orthorhombic Al$_3$InP$_3$Sb (No. 25), (001) in-plane biaxial strain of -1.5% / r2SCAN / lowest optical phonon at the zone centre (negative if imaginary) 65.75 cm⁻¹
monoclinic Sn$_2$ZrS$_5$Se (No. 8) / rVV10 / lowest optical phonon at the zone centre (negative if imaginary) 38.09 cm⁻¹
Ag2ZnGeTe4 (I-42m) / PET-OMat-S (machine-learned potential) / lowest optical phonon at the zone centre (negative if imaginary) 33.68 cm⁻¹
SnSb2Te4 (R-3m), +1.2% biaxial strain in the (0001) plane / rVV10 / lowest optical phonon at the zone centre (negative if imaginary) 24.13 cm⁻¹
tetragonal Ir$_2$ZrCa (No. 123) / HSE12 / lowest optical phonon at the zone centre (negative if imaginary) 91.58 cm⁻¹
tetragonal Al$_2$CuTi (No. 119) / r2SCAN / lowest optical phonon at the zone centre (negative if imaginary) 167.3 cm⁻¹
rhombohedral Al$_3$In$_2$N$_5$ (No. 160) / r2SCAN+D3(BJ) / lowest optical phonon at the zone centre (negative if imaginary) 62.93 cm⁻¹ / mean electronic relative permittivity 5.365 / long-wavelength refractive index (mean over directions) 2.316
rhombohedral Hf$_5$Si (No. 155) / r2SCAN / lowest optical phonon at the zone centre (negative if imaginary) 47.31 cm⁻¹